Computed values

Within rev-vdW-DF2, CCCHCHCC(ads) → CCHCHCC(ads) + C(ads) on Mo(111) (remark: this method missed its lab check) is found to have an activation barrier relative to the adsorbed reactant of 1.13 eV. the reaction TaCl4* → TaCl3* + Cl* on Si-terminated TaSi2(10-12) was studied in rev-vdW-DF2 (remark: this method missed its lab check), where its activation barrier relative to the adsorbed reactant equals 0.01 eV. Within optB88-vdW//rev-vdW-DF2, SiHBr2(a) → SiBr2(a) + H(a) on the Si-terminated (112) face of the tetragonal polymorph of WSi2 (remark: the same calculation in rev-vdW-DF2 missed its lab check) is found to have an activation barrier relative to the adsorbed reactant of 0.57 eV. the reaction Ir(Cp)* → Ir(cyclo[CCHCHCHCH])* + H* on Ir(211) was studied in rev-vdW-DF2 (remark: this method missed its lab check), where its activation barrier relative to the adsorbed reactant equals 0.68 eV. the reaction Al(acac)* → Al* + acac* on Ru(0001) (acac: acetylacetonate) was studied in rev-vdW-DF2 (remark: this method missed its lab check; DFT didn't follow the whole path), where its activation barrier relative to the adsorbed reactant equals 1.19 eV. the reaction Cu(cod)* → Cu(cyclo[CH2CH2CHCHCH2CHCHCH])* + H* on Al-terminated θ-CuAl2(001) (cod: 1,5-cyclooctadiene) was studied in optB88-vdW//rev-vdW-DF2 (remark: the same calculation in rev-vdW-DF2 missed its lab check; the barrier may be too low, as DFT didn't follow the whole path), where its activation barrier relative to the adsorbed reactant equals 1.27 eV. Within RPBE//rev-vdW-DF2, the dissociation of adsorbed CH3CH(CH3)NC(CH2)NC(CH3)CH3 into adsorbed CH3CH(CH2)NC(CH2)NC(CH3)CH3 and H on the Ni/Si-terminated NiSi(111) surface is found to have an activation barrier relative to the adsorbed reactant of 1.98 eV. CH3N(CH2)CHCN(CH3)CH3(a) → CH3N(CH)CHCN(CH3)CH3(a) + H(a) on the Co(0001) facet was studied in RPBE//rev-vdW-DF2, where its activation barrier relative to the adsorbed reactant equals 0.59 eV. the reaction CH2NH2* → CH2* + NH2* on Al/Co-terminated CoAl(110) was studied in r2SCAN+rVV10//rev-vdW-DF2 (remark: the same calculation in rev-vdW-DF2 missed its lab check; the slab's lower magnetic state isn't used), where its activation barrier relative to the adsorbed reactant equals 0.72 eV. the reaction Ti(N(CH3)2)2(NH3)(Cp)* → Ti(N(CH3)2)2(NH2)(Cp)* + H* on N/Ti-terminated TiN(100) was studied in r2SCAN+rVV10//rev-vdW-DF2 (remark: the same calculation in rev-vdW-DF2 missed its lab check; the barrier may be too low, as DFT didn't follow the whole path), where its activation barrier relative to the adsorbed reactant equals 0.90 eV. the reaction Rh(hfac)* → Rh(CF3C(O)CC(CF3)O)* + H* on Rh(111) (hfac: hexafluoroacetylacetonate) was studied in rev-vdW-DF2 (remark: this method missed its lab check), where its activation barrier relative to the adsorbed reactant equals 1.01 eV. Within rev-vdW-DF2, SiBrCl3(ads) → SiCl3(ads) + Br(ads) on Si-terminated Mo5Si3(110) (remark: this method missed its lab check; DFT didn't follow the whole path) is found to have an activation barrier relative to the adsorbed reactant of 0.35 eV and a transition-state energy referenced to the vapor-phase reactant of -0.08 eV. Within rev-vdW-DF2, the reaction CNH2* → CNH* + H* on Al-terminated Al3Ti(110) (remark: this method missed its lab check) is found to have an activation barrier relative to the adsorbed reactant of 1.20 eV. the reaction Sc(cyclo[C(CH2)CHCHCHCH])(MeCp)2* → Sc(MeCp)2* + cyclo[C(CH2)CHCHCHCH]* on Al/Sc-terminated Al3Sc(111) was studied in r2SCAN+rVV10//rev-vdW-DF2 (remark: the same calculation in rev-vdW-DF2 missed its lab check; a bond is so stretched that an adsorbate may be little more than its pieces; the path may rise further; the path may not begin at the reactant's pose; only an estimate, as no saddle converged), where its activation barrier relative to the adsorbed reactant equals 0.39 eV. Within r2SCAN+rVV10//rev-vdW-DF2, SiI2CH3(a) → SiICH3(a) + I(a) on the Si-terminated (112) face of the tetragonal polymorph of MoSi2 (remark: the same calculation in rev-vdW-DF2 missed its lab check) is found to have an activation barrier relative to the adsorbed reactant of 0.46 eV. Within RPBE//rev-vdW-DF2, the dissociation of adsorbed Al(CH3O)(CH3) into adsorbed Al(CH3) and CH3O on the Al-terminated Al3Ta(110) surface is found to have an activation barrier relative to the adsorbed reactant of 0.79 eV. Within r2SCAN+rVV10//rev-vdW-DF2, N2H4(a) → NH2NH(a) + H(a) on the Ni(111) facet (remark: the same calculation in rev-vdW-DF2 missed its lab check) is found to have an activation barrier relative to the adsorbed reactant of 1.00 eV and a transition-state energy referenced to the vapor-phase reactant of -0.46 eV. Within rev-vdW-DF2, decomposition of adsorbed Si(CH3)2(CHCH2) to adsorbed Si(CH3)(CHCH2) and adsorbed CH3 on the Cu(111) surface (remark: this method missed its lab check) is found to have an activation barrier relative to the adsorbed reactant of 1.40 eV. Within rev-vdW-DF2, F loss from SiF3CH3* to give SiF2CH3* and F* on Si-terminated C49-TiSi2(021) (a axis shortest, b axis longest) (remark: this method missed its lab check; DFT didn't follow the whole path) is found to have an activation barrier relative to the adsorbed reactant of 0.66 eV and a transition-state energy referenced to the vapor-phase reactant of 0.38 eV. the reaction SiBr3Cl* → SiBr2Cl* + Br* on Si-terminated ZrSi2(021) (axes c < a < b) was studied in r2SCAN+rVV10//rev-vdW-DF2 (remark: the same calculation in rev-vdW-DF2 missed its lab check), where its activation barrier relative to the adsorbed reactant equals 0.30 eV and its transition-state energy referenced to the vapor-phase reactant equals -0.19 eV. CHOH(a) → COH(a) + H(a) on the W(110) facet was studied in RPBE//rev-vdW-DF2, where its activation barrier relative to the adsorbed reactant equals 0.07 eV. the reaction Al(C2H5)2(acac)* → Al(C2H5)(acac)* + C2H5* on Al/Rh-terminated RhAl(110) (acac: acetylacetonate) was studied in RPBE//rev-vdW-DF2 (remark: DFT didn't follow the whole path; the reactant is unbound in this method, so this means little), where its activation barrier relative to the adsorbed reactant equals 0.53 eV. the reaction Mo(CH3C(CH2)(CH3)N)((CH3)3CN)* → Mo((CH3)3CN)* + CH3C(CH2)(CH3)N* on Mo/N-terminated β-Mo2N(001) was studied in r2SCAN+rVV10//rev-vdW-DF2 (remark: the same calculation in rev-vdW-DF2 missed its lab check; the program warned about an electronic state), where its activation barrier relative to the adsorbed reactant equals 1.64 eV. the reaction Al(C2H5)2(EtCp)* → Al(C2H5)2* + (EtCp)* on Al/Ir-terminated IrAl(110) was studied in r2SCAN+rVV10//rev-vdW-DF2 (remark: the same calculation in rev-vdW-DF2 missed its lab check), where its activation barrier relative to the adsorbed reactant equals 0.81 eV and its transition-state energy referenced to the vapor-phase reactant equals -3.15 eV. Within rev-vdW-DF2, the reaction (Cp)* → cyclo[CCHCHCHCH]* + H* on Co/Si-terminated CoSi2(110) (remark: this method missed its lab check) is found to have an activation barrier relative to the adsorbed reactant of 1.23 eV. Within optB88-vdW//rev-vdW-DF2, dissociation of adsorbed CCCC into 2 adsorbed C2 on the Si-terminated Mo3Si(110) surface (remark: the same calculation in rev-vdW-DF2 missed its lab check) is found to have an activation barrier relative to the adsorbed reactant of 1.00 eV. Within optB88-vdW//rev-vdW-DF2, the reaction Ti(CH3CH(CH3)O)3(CH3C(CH3)O)* → Ti(CH3CH(CH3)O)3* + CH3C(CH3)O* on Al-terminated γ-TiAl(110) (remark: the same calculation in rev-vdW-DF2 missed its lab check; the barrier may be too low, as DFT didn't follow the whole path) is found to have an activation barrier relative to the adsorbed reactant of 1.09 eV. Within optB88-vdW//rev-vdW-DF2, H abstraction from adsorbed AlH3(N(CH3)3), giving AlH2(N(CH3)3)* + H*, on Al-terminated RuAl(100) (remark: the same calculation in rev-vdW-DF2 missed its lab check) is found to have an activation barrier relative to the adsorbed reactant of 0.86 eV and a transition-state energy referenced to the vapor-phase reactant of -1.21 eV.